DFT results

crystal, space group, functional, bulk elastic modulus [GPa]
ordered InP0.8Sb0.2, Cm, PET-OMAD-S (machine-learned potential), 58
CsLiCdS2, P3m1, PET-MAD-S 1.6 (machine-learned potential), 35
CsVAs2, Fd-3m, DFT (PBEsol), 42
CdIn2SnO6, R-3, DFT (PBEsol), 133